Simulation summary

| Compound | Space group | Theory | Theoretical bandgap energy [eV] |
|---|---|---|---|
| In4CdAg3 | I4/mmm, no. 139 | r2SCAN+rVV10 | 0.0 |
| Tc2MoC2 | P-6m2, no. 187 | HSE06 | 0.0 |
| In2NiLi2O5 | C2/c, no. 15 | HSE06 | 3.2 |
| germanium(II) bromide | P42/mnm, no. 136 | HSE06 | 2.1 |